Calculated properties

According to r2SCAN+rVV10, a free-standing (100) film of 3 cation layers cut from polar orthorhombic (Pca21) ZrO2 (polar axis c, bare) (remark: not checked against measurements; it may have no barrier to the lower form; only metastable; the k-mesh can miss a band edge) has an ionization energy (IE) on the side with the higher vacuum energy of 7.40 eV, an E_vac − E_VBM at the surface with the lower E_vac of 7.16 eV, an EA (higher-vacuum-level surface) of 3.76 eV, an EA (lower-vacuum-level face) of 3.53 eV and a calculated band gap (counting any surface states) of 3.64 eV.
According to r2SCAN+rVV10, an isolated slab of 4 cation layers cleaved from bulk rutile GeO2 (P42/mnm) along the (110) plane (2×1 slab, coverage of 2 HCl per 36 Å² on each face) (remark: the same calculation in HSE06 missed its lab check; sensitive to the arrangement of H; the k-mesh can miss a band edge) has an ionization energy from the bulk VBM averaged over both surfaces of 7.88 eV.
At the r2SCAN+rVV10 level, a freestanding (211)-oriented antipolar Pbca Hf0.5Zr0.5O2 thin film with a thickness of 5 cation layers (-1.5% equibiaxial strain, adsorbate-free, plane-by-plane Hf/Zr alternation, hkl relative to a 10.0 × 5.2 × 5.1 Å cell) (remark: the same calculation in HSE06 missed its lab check; the k-mesh can miss a band edge) shows a bulk-referenced ionization potential on the side with the higher vacuum level of 7.65 eV and an ionisation potential from the bulk valence band maximum at the lower-vacuum-level face of 7.59 eV.
At the one-shot HSE06 on r2SCAN+rVV10 orbitals and geometries level, I41/amd TiO2 (anatase) as a freestanding (101) slab 6 cation layers thick (2 Lu_Ti and 1 V_O in a bare 2×1 cell of 39 Å², dopants in the first subsurface cation layer) (remark: not checked against measurements; the k-mesh can miss a band edge; 4f levels left out) shows an ionisation energy I for the face near the dopant sites of 8.04 eV and an ionization potential on the side away from the dopants of 8.38 eV.